## am-InGaZnO4, H atom (neighbours Zn at 1.66 Å (which has 3 O), In at 2.00 Å (4 O); nearest O at 2.69 and 2.78 Å) at an O vacancy holding one H (charge +1; as H on metal; the missing O was bonded to 3 In and 1 Zn; nearest metals Zn at 1.8 Å, In at 2.1 Å, In at 2.4 Å, In at 2.5 Å and Ga at 3.6 Å)
LAK on r2SCAN geometries results
remark: such values missed their lab check, which had only other elements; a learned potential made the glass
²H quadrupole coupling constant C_Q: 0.073 MHz
quadrupolar asymmetry parameter η_Q: 0.05